Simulation summary

[DFT (r2SCAN)] amorphous 1:4:1 indium-gallium-zinc oxide, Ga atom (with a share of the trapped electrons; neighbours O at 1.85, 1.87 and 1.97 Å; nearest metal Ga at 2.42 Å; 1.68 Å from the defect) at an O vacancy holding one H (charge -1; as H on metal; the missing O was bonded to 3 Ga; nearest metals Ga at 1.6 Å, Ga at 1.7 Å, Ga at 2.1 Å, Ga at 3.4 Å and Ga at 3.5 Å) (remark: a learned potential made the glass; metals trap two of the electrons, and in HSE06 such forms are almost never as stable as charge +1): gain of s electrons in the atom's sphere (relative to the same atom without the defect) = 0.12
[rev-vdW-DF2] reaction Co(Me-amd)2* → Co(Me-amd)* + Me-amd* on Co(0001), Me-amd: N,N'-dimethylacetamidinate (remark: this method puts whole depositions too far uphill): reaction energy (each species adsorbed separately) = 0.13 eV
[DFT (r2SCAN)] amorphous In-Ga-O with In:Ga = 3:1, O atom (bonded to 3 In; to 4 In without the defect; 2.75 Å from the defect) at an O vacancy (charge +2; the missing O was bonded to 4 In; nearest metals In at 2.2 Å, In at 2.4 Å, In at 2.7 Å, In at 2.7 Å and In at 3.3 Å) (remark: not checked against measurements; a learned potential made the glass; includes a lasting rearrangement of the glass; without the cell's charged background, about 0.2 eV higher per unit of positive charge; with the core hole its sign may differ): initial-state O 1s binding-energy shift (relative to its element's mean in the defect-free film) = -0.70 eV, initial-state O 1s binding-energy shift (relative to the same atom without the defect) = -0.25 eV
[HISS] an O vacancy near the interface of HfSiO4 on Si(001), 0.7 Å into the amorphous HfSiO4 from interface 2, the lower (001) face of Si against HfSiO4, at a site bonded to 2 Hf + 1 Si, Fermi level at the VBM of Si, against O2 molecules (remark: one site in one model; not converged with the cell's size; a lower structure may be missing; not checked against measurements): formation energy (charge +2) = 5.28 eV
[r²SCAN+rVV10] β-Si3N4(10-10) with 4.5 NH2 and 4.5 NH per nm², band of the free N-H stretch of hydrogen-bonded NH2 bonded to Hf and Si (one mode per cell) at the reacting site after the step N-H* + HfCl4 → N-HfCl3* + HCl, 1.3 nm² cell (remark: not checked against measurements; the product may have lower forms): infrared intensity (per cell, field normal to the surface) = 0.4 km/mol
[LAK with a full core hole on r²SCAN geometries] amorphous In-Zn oxide (In:Zn = 2:1), O atom (neighbours Zn at 1.94 Å (which has 4 O), In at 2.09 Å (6 O), In at 2.27 Å (6 O), In at 2.30 Å (6 O)), defect-free, quenched sample 3, 1 eV broadening, energy scale calibrated to ZnO's measured peak (remark: such values missed their lab check; a learned potential made the glass): onset of the O K-edge absorption (where the cross-section reaches 0.25 Mb) = 531.58 eV, centroid of the O K-edge absorption (over 528 to 548 eV) = 538.26 eV, peak energy of the O K-edge absorption (1st of 4 peaks) = 533.3 eV, peak energy of the O K-edge absorption (2nd of 4 peaks) = 536.0 eV, peak energy of the O K-edge absorption (3rd of 4 peaks) = 541.1 eV, peak energy of the O K-edge absorption (4th of 4 peaks) = 545.1 eV
[optB88-vdW//rev-vdW-DF2] AlH(CH3)2(ads) → Al(CH3)2(ads) + H(ads) on Al3Ti(110) (Al termination, Cl precoverage 10.0 nm⁻²), slab cell with a surface area of 1.4 nm² (remark: the same calculation in rev-vdW-DF2 missed its lab check on clean surfaces' barriers; the surface itself rearranges; an adsorbed state may be short-lived; the layer has a lower arrangement that the search missed; the barrier may be far too high, as the path may not begin at the reactant's lowest pose; the saddle has no imaginary mode on a rigid slab; may include a further rebuilding of the surface): activation barrier from the adsorbed reactant = 0.41 eV
[r²SCAN with a full core hole] amorphous 2:3:1 indium-gallium-zinc oxide, O atom (neighbours Ga at 1.82 Å (which has 4 O), Ga at 1.85 Å (5 O), Zn at 1.94 Å (4 O)), quenched, defect-free, sample ID 3, 1 eV broadening applied, energy calibrant: measured ZnO peak (remark: such values missed their lab check; a learned potential made the glass): onset of the O K-edge absorption (where the cross-section reaches 0.25 Mb) = 532.89 eV, centroid of the O K-edge absorption (over 528 to 548 eV) = 538.74 eV, peak energy of the O K-edge absorption (1st of 2 peaks) = 535.2 eV, peak energy of the O K-edge absorption (2nd of 2 peaks) = 546.6 eV
[hybrid DFT (HSE06)] h-boron nitride, silicon at the boron position neighboring silicon at the boron position, at the measured lattice, charge +1, spin 1/2, about C1 symmetry, nucleus: N with 2 B at 1.43 Å and 1 Si at 1.69 Å, 1.69 Å from the atom with the most spin: isotropic ¹⁴N hyperfine coupling a = 20.0 MHz, axial ¹⁴N hyperfine coupling b (A∥ = a + 2b) = 3.17 MHz, quadrupole coupling eQVzz/h of ¹⁴N = -1.16 MHz, field-gradient asymmetry η = 0.04, net spin on the atom (in its Voronoi cell) = 0.057 electrons, net s spin on the atom (in its PAW sphere) = 0.007 electrons
[DD-PBE0 on HSE06 geometries] gallium mononitride (GaN), fluorine at the nitrogen position neighboring manganese at the gallium position, charge +1, spin 5/2, about Cs symmetry, nucleus: F with 3 Ga at 2.14 to 2.22 Å and 1 Mn at 2.29 Å, part of the defect, 2.29 Å from the atom with the most spin: isotropic ¹⁹F hyperfine coupling a = 58.3 MHz, axial ¹⁹F hyperfine coupling b (A∥ = a + 2b) = 8.63 MHz, net spin on the atom (in its Voronoi cell) = 0.063 electrons
[r²SCAN+rVV10] clean Ru(0001), band of the C-H stretch of CH3 bonded to N (the 3rd highest in wavenumber of 4 such; 3 modes per cell) at the reacting site after the step Ti(NMe2)4 → Ti(NMe2)3* + NMe2*, 1.0 nm² per periodic cell (remark: not checked against measurements; the product may have lower forms): infrared intensity (per cell, field normal to the surface) = 0.1 km/mol
[DFT (r2SCAN)] aluminium nitride (AlN), oxygen at the nitrogen position neighboring a hydrogen interstitial, total magnetization (μB): 1 for q = +1, 0 for q = 0 (remark: one charge is never the lowest (negative U)): mass-weighted displacement ΔQ between the charge states (+1/0) = 1.47 amu^½ Å, largest displacement of an atom between the charge states (+1/0) = 0.28 Å
[HSE06 on r²SCAN geometries] amorphous 4:1:1 indium-gallium-zinc oxide, O atom (bonded to 2 In and 1 Ga; 3.01 Å from the defect) at an O vacancy with one H 4.0 Å away (charge -1; as H on metal; the missing O was bonded to 4 In; the metals nearest to the vacant site are In at 1.7 Å, In at 1.9 Å, In at 2.0 Å, Zn at 3.7 Å and Ga at 3.8 Å) (remark: such values missed their lab check; a learned potential made the glass; metals trap two of the electrons, and in HSE06 such forms are almost never as stable as charge +1): quadrupole coupling C_Q of ¹⁷O = 5.42 MHz
[RPBE//rev-vdW-DF2] the reaction CH3CHCH2* → CH2CHCH2* + H* on Pt(111) (remark: not checked against measurements): reaction energy (each species adsorbed separately) = 0.09 eV
[HSE06 on r²SCAN geometries] amorphous Ga-Zn oxide (Ga:Zn = 2:1), O atom (bonded to 2 Ga and 1 Zn; 3.08 Å from the defect) at an O vacancy holding one H (charge +1; as H on metal; the missing O was bonded to 2 Ga and 2 Zn; nearest metals Zn at 1.9 Å, Ga at 1.9 Å, Zn at 2.4 Å, Ga at 2.4 Å and Zn at 3.4 Å) (remark: such values missed their lab check; a learned potential made the glass): quadrupole coupling C_Q of ¹⁷O = 5.32 MHz
[hybrid DFT (HSE06)] hexagonal La2O3 in P-3m1, Al on La's site next to Sr on La's site, charge 0, spin 1/2, about C1 symmetry, nucleus: O with 4 La at 2.38 to 2.47 Å, 2.91 Å from the atom with the most spin (remark: a lower, rearranged state exists): isotropic ¹⁷O hyperfine coupling a = -4.11 MHz, axial ¹⁷O hyperfine coupling b (A∥ = a + 2b) = -5.48 MHz, quadrupole coupling eQVzz/h of ¹⁷O = -0.86 MHz, field-gradient asymmetry η = 0.10, net spin on the atom (in its Voronoi cell) = 0.030 electrons, net s spin on the atom (in its PAW sphere) = 0.001 electrons